Simulation summary

At the r²SCAN level, Ca<sub>3</sub>NiCu<sub>2</sub>Al<sub>6</sub> in R-3m, no. 166 shows an E<sub>f</sub> of -0.4 eV/atom.
At the r²SCAN level, CrRh<sub>6</sub>In<sub>5</sub> in Cmmm, no. 65 shows an E<sub>f</sub> of -0.5 eV/atom.
At the r²SCAN+rVV10 level, AlSnSe in R-3m, no. 166 shows an E<sub>f</sub> of -0.4 eV/atom.
At the r²SCAN+U+rVV10 level, MnNpBr<sub>6</sub> in R-3, no. 148 shows an E<sub>f</sub> of -1.5 eV/atom.
At the r²SCAN+rVV10 level, HfP<sub>2</sub>Se<sub>6</sub> in Fdd2, no. 43 shows an E<sub>f</sub> of -0.6 eV/atom.
According to r²SCAN, Sc5Sb2 in Cmcm has an E<sub>f</sub> of -0.7 eV/atom.
According to r²SCAN+rVV10, NaScSnCl<sub>6</sub> in P-31c, no. 163 has an E<sub>f</sub> of -2.0 eV/atom.
At the r²SCAN+rVV10 level, PtBi<sub>4</sub> in I4<sub>1</sub>/a, no. 88 shows an E<sub>f</sub> of 0.0 eV/atom.
According to r²SCAN, Hf3Rh5 in Cmmm has an E<sub>f</sub> of -0.9 eV/atom.
According to r²SCAN, CaMg<sub>2</sub>Rh in Pnma, no. 62 has an E<sub>f</sub> of -0.4 eV/atom.
At the r²SCAN level, SrMg2Ge2 in I4/mmm shows an E<sub>f</sub> of -0.5 eV/atom.
At the r²SCAN level, Ta6NbMo5 in Cmmm shows an E<sub>f</sub> of -0.2 eV/atom.